Calculations on the In-Sn compound InSn [I4₁/amd] with WC yield a Fermi velocity averaged over the Fermi surface of 11.85 10⁵ m/s.
With DFT-r2SCAN, we obtain for the Hf-Pt-Cd compound HfPtCd [P2₁/m] a unit cell dimension a of 4.749 Å, a unit cell dimension b of 5.688 Å, a unit-cell edge length c of 4.752 Å, a theoretical density of 14.53 g/cm3, an average distance from each atom to its closest neighbor of 2.775 Å and a mean Cd–neighbor distance (12 nearest neighbors) of 3.047 Å.
Calculations on Ti₄AlC₃ (titanium aluminum carbide) [P6₃/mmc] with HSE12 yield a D(E) averaged from about 0.4 eV below to about 0.4 eV above EF of 0.182 states/eV per atom.
With DFT-PBEsol, we obtain for ScHf₃N₂ (scandium hafnium nitride) [P-3m1] a D(E) averaged from about 0.4 eV below to about 0.4 eV above EF of 0.715 states/eV per atom.
Calculations on the (111) surface of VPd3 [Pm-3m] (4.4 Å film) with r2SCAN+rVV10 yield a vacuum work function of 4.89 eV.
Calculations on a neutral Ge interstitial in SnGeSeTe [P3m1] (48-atom cell, from the pure elements) with DFT (LDA) (remark: doubtful: it includes the strain energy of another functional's geometry) yield a ΔEf of 1.92 eV.
With BEEF-vdW, we obtain for a (101) film of Mg2Pt4Pd2B (about 9 Å thick ({111} on the underlying cubic axes), with Cd for the outermost Mg) (remark: doubtful) a D(E) averaged from about 0.2 eV below to about 0.2 eV above EF of 0.499 states/eV per atom.
With PET-MAD-S 1.6 (machine-learned potential), we obtain for the (001) facet of HgP₂ (mercury phosphide) [P4₃2₁2] (film thickness 9.8 Å) a γ_surf of 0.41 J/m^2.
With DFT-PBEsol, we obtain for neutral Co on the Pt site (CoPt) in PdPtCo₂Ge₂ (palladium platinum cobalt germanide) [P4mm] (24-atom supercell) a D(E) averaged from about 0.4 eV below to about 0.4 eV above EF of 0.992 states/eV per atom, a spin polarization near EF of -47.60 %, a total magnetization of the cell of 5.493 μ_B and a maximum atom-resolved spin moment of 1.263 μ_B.
Calculations on a (110) film of TiAuZn2 (about 9 Å thick, with Mg for the outermost Zn) with DFT-r2SCAN yield a D(E) averaged from about 0.2 eV below to about 0.2 eV above EF of 0.549 states/eV per atom.
With PET-OMAD-S (machine-learned potential), we obtain for NbSn2Se2S4 [C2/m] (remark: doubtful: it includes the strain energy of another functional's geometry) a formation energy per atom of -0.54 eV/atom.
With DFT-PBEsol, we obtain for the Mn-Fe-Au-Zn compound Mn₃FeAu₈Zn₄ [Pm-3m] a formation energy per atom of -0.08 eV/atom.
With DFT-PBEsol, we obtain for Ga₅AlSb₄As₂ [P1] an average volume per atom of 26.6 Å³ per atom.
With rMS-RPBEl, we obtain for a neutral Ag vacancy in CaAg2AlS4 [I-42m] (32-atom cell) a D(E) averaged from about 0.4 eV below to about 0.4 eV above EF of 0.257 states/eV per atom.
With DFT-PBEsol, we obtain for the (010) facet of BiGaO₃ (bismuth gallium oxide) [Pmc2₁] (film thickness 5.9 Å) a γ_surf of 1.02 J/m^2.
With DFT-r2SCAN, we obtain for a neutral Pd vacancy in Ba2Pd6BSb [C2/m] (30-atom cell) (remark: doubtful: the average over energy may be far from the value at the Fermi level itself, and can even change the other way) a D(E) averaged from about 0.4 eV below to about 0.4 eV above EF of 0.461 states/eV per atom.
With PET-OMAD-S (machine-learned potential), we obtain for Sn₂HfZrS₆ (tin hafnium zirconium sulfide) [Pmc2₁] an average volume per atom of 23.0 Å³ per atom.
With r2SCAN+rVV10, we obtain for Ni-site Cu (CuNi) (site 1 of 3) in Ni-Au-Ag-In compound Ni₅AuAgIn₅ [Cm] (1 out of 15) a D(E) averaged from about 0.4 eV below to about 0.4 eV above EF of 0.464 states/eV per atom.
Calculations on Ti2V6C4As3P [Cm] with DFT-PBEsol yield a TiV₃C₂P₂–TiV₃C₂As₂ mixing energy (P3m1 endmembers as reference) of 5.607 meV per atom.
With r2SCAN+rVV10, we obtain for Ga-site Zn (ZnGa) in CaGaAlS₄ (calcium gallium aluminum sulfide) [C2/c] (1 out of 6) a theoretical largest gap near EF of 2.004 eV and a theoretical energy gap between occupied and unoccupied states of 0.000 eV.
Calculations on the Hf-Fe-Co-Zn compound Hf₈FeCoZn₂ [I4/mmm] with SevenNet-0 (machine-learned potential) yield a formation energy per atom of -0.21 eV/atom.
Calculations on BaSr4Ca8 [C2/m] with HSE12 yield a D(E) averaged from about 0.4 eV below to about 0.4 eV above EF of 0.885 states/eV per atom.
With optPBE-vdW, we obtain for CdHg₂Se₃ (cadmium mercury selenide) [Cc] a G_VRH of 11.84 GPa, a VRH Young's modulus of 32.48 GPa and a Poisson's ratio from the Hill-averaged bulk and shear moduli of 0.372.
With PET-OMat-S+D3(BJ) (machine-learned potential), we obtain for the (001) surface of CdTe [Pbca] (8.0 Å film) a γ_surf of 0.39 J/m^2.